Crystal	Symmetry	Case	Functional	Remark	Electron effective mass [mₑ]
BeCu2I4	I-42m	-	DFT-HSE06	-	0.25
chalcopyrite BeSiN2	I-42d	-	DFT-HSE06	-	0.34
Ir₄P₅N₃	P1	-	DFT-r2SCAN	doubtful: the gap is so narrow that the bands may be inverted	1.33
SrPtO3	Cmcm	-	BEEF-vdW	-	1.36
BiSeI	P21/m	sheet, 2 layers	HSE06+D3	-	0.22
ordered In₀.₇₅Ga₀.₂₅Se	Pm	-	r²SCAN+D3(BJ)	-	0.13
Zr3S2Se4	C2/m	sheet, 1 layer	HSE06+D3(BJ)	doubtful	0.44
Zn₂PbSrO₂S₂	P3m1	atomically thin sheet, 1 ML	TASK	-	0.65
Sn₄MnTe₄Se	I4	-	DFT-r2SCAN	doubtful: the gap is so narrow that the bands may be inverted	0.22
hafnium nickel aluminum antimonide Hf₂Ni₂AlSb	I-42d	-	r²SCAN+rVV10	doubtful	0.56
Zn₃Hg₂Se₂STe₂	Cm	-	DFT-r2SCAN	-	0.06
ScTeI	Pmmn	atomically thin sheet, 3 monolayers	HISS	doubtful	0.45
cesium rubidium gold phosphide CsRbAuP	Ama2	-	DFT (LDA)	-	0.46
H₄NI	P4/nmm	atomically thin sheet, 1 ML	HSE06+D3	-	0.52
magnesium lead bromide MgPbBr₄	P2/m	-	rVV10	-	0.53
indium gallium aluminum sulfide In₂GaAlS₆	C2/c	-	DFT-r2SCAN	-	0.36
V2OF4	C2/c	-	DFT-r2SCAN	doubtful	4.63
Cu2CdI4	Fmm2	-	HLE16	-	0.62
WMoPbK₂O₈	R3m	-	GAM	doubtful	1.80
platinum sulfide PtS₂	R-3m	-	TASK	doubtful	0.40
magnesium copper phosphide MgCuP	F-43m	-	TASK	-	0.41
AlPSiS	P3m1	atomically thin sheet, 2 monolayers	DFT (LDA)	-	0.73
La₂SeF₂Cl₂	R-3m	-	HSE06+D3	-	0.63
ZrTiS4	P2/m	sheet, 2 layers	r²SCAN+D3(BJ)	-	0.51